Q: What does a mean-field microkinetic model on optB88-vdW//rev-vdW-DF2 (worse than guessing on published processes) give for an ABC thermal ALD cycle for Ru on Ru(0001) (A = Ru(dmbd)(CO)3, B = NH3, C = H2) (doses: 10 Pa for 2 s then 100 Pa for 10 s then 100 Pa for 10 s, with 5 s purges, dmbd: 2,3-dimethylbutadiene) (remark: this model missed its lab check; the model has no sink for the precursor's carbon, so any that stays limits growth; no growth of Ru, with solid C favoured; that may be false, as this functional puts deposition too far uphill; not yet steady)?
A: The net Ru gain per ALD cycle at a substrate temperature of 100 °C is 0.00 atoms/nm².

Task: estimate the a mean-field microkinetic model on RPBE//rev-vdW-DF2 (worse than guessing on published processes) result for RuSi thermal ALD (Ru(CO)5/purge/SiH4/purge) on RuSi(110) (CsCl-type, Ru/Si-terminated) (doses: 10 Pa for 2 s then 100 Pa for 10 s, with 5 s purges) (remark: this model missed its lab check; growth from the precursor alone may be false; the model has no sink for the precursor's carbon, so any that stays limits growth; unlimited, CVD-like growth from an endless supply of gas, off the film's composition).
Answer: net Ru gain per ALD cycle at a substrate temperature of 200 °C 170 atoms/nm², net Si gain per ALD cycle at a substrate temperature of 200 °C 260 atoms/nm², net Ru gain per ALD cycle at a substrate temperature of 300 °C 1300 atoms/nm², net Si gain per ALD cycle at a substrate temperature of 300 °C 1900 atoms/nm², net Ru gain per ALD cycle at a substrate temperature of 400 °C 560 atoms/nm² and net Si gain per ALD cycle at a substrate temperature of 400 °C 830 atoms/nm²